* purple plague (Al2Au) in Fm-3m, (111) facet, 6.9 Å slab: PBEsol avg. NN distance rNN 2.573 angstrom, film thickness t from the outermost nuclear positions 4.957 angstrom, closest atom–atom distance 2.553 angstrom
* B2 HfRu(110), 11.3 Å slab: PBEsol avg. NN distance rNN 2.718 angstrom, film thickness t from the outermost nuclear positions 9.085 angstrom, closest atom–atom distance 2.633 angstrom
* CuGaSSe(010) in Cc, 3.8 Å slab: PBEsol avg. NN distance rNN 2.255 angstrom, film thickness t from the outermost nuclear positions 2.551 angstrom, closest atom–atom distance 2.195 angstrom
* Ca2AgSi(010) in Amm2, 3.9 Å slab: PBE avg. NN distance rNN 2.775 angstrom, film thickness t from the outermost nuclear positions 2.977 angstrom, closest atom–atom distance 2.589 angstrom
* CoCu(11-20) in P-6m2, 6.1 Å slab: PBEsol avg. NN distance rNN 2.358 angstrom, film thickness t from the outermost nuclear positions 4.895 angstrom, closest atom–atom distance 2.281 angstrom
* fcc Co(001), 19.3 Å slab: PBEsol avg. NN distance rNN 2.428 angstrom, film thickness t from the outermost nuclear positions 17.19 angstrom, closest atom–atom distance 2.400 angstrom
* MnFe2(10-10) in P-3m1, 10.2 Å slab: PBEsol avg. NN distance rNN 2.347 angstrom, film thickness t from the outermost nuclear positions 9.114 angstrom, closest atom–atom distance 2.243 angstrom
* ordered ZnS0.5Se0.5(010) in Pmc21, 13.7 Å slab: PBE avg. NN distance rNN 2.376 angstrom, film thickness t from the outermost nuclear positions 11.78 angstrom, closest atom–atom distance 2.340 angstrom
* ordered BiSbTe2.5Se0.5, nanosheet: PBE avg. NN distance rNN 2.967 angstrom, separation of the outermost nuclei along the surface normal 7.568 angstrom, lattice parameter a 4.325 angstrom, unit-cell parameter b 7.497 angstrom, mean interatomic distance between tellurium and its 3 nearest neighbouring atoms 3.108 angstrom, mean interatomic distance between selenium and its 3 nearest neighbouring atoms 2.872 angstrom
* Mg2CdO3(100) in C2/m, 19.8 Å slab: PBEsol avg. NN distance rNN 2.124 angstrom, film thickness t from the outermost nuclear positions 17.76 angstrom, closest atom–atom distance 2.019 angstrom
* rock-salt NbC in Fm-3m, (001) surface, 6.7 Å film: PBE avg. NN distance rNN 2.169 angstrom, film thickness t from the outermost nuclear positions 4.625 angstrom, closest atom–atom distance 2.089 angstrom
* FeCoNi(100) in I4mm, 4.9 Å slab: PBEsol avg. NN distance rNN 2.345 angstrom, film thickness t from the outermost nuclear positions 3.530 angstrom, closest atom–atom distance 2.262 angstrom